Computed values

crystal  system  theory  remark  TS bond length of the Ti–Cl bond that is cleaved [Å]  lower limit of the transition-state imaginary frequency [cm⁻¹]
uncovered Rh(111) surface  reaction TiCl3* → TiCl2* + Cl* (further dissociation; following TiCl4 → TiCl3* + Cl*; the grafted Ti is bonded to three Rh of the surface), 0.99 nm² cell  r2SCAN+rVV10  r2SCAN+rVV10's magnetism here may be an artefact  2.74  45
Ru(0001), with a quarter layer of O in hcp hollows (2×2)  reaction TiCl4 → TiCl3* + Cl* (dissociative adsorption), 1.01 nm² cell  r2SCAN+rVV10  the saddle may be that of another motion  3.91  68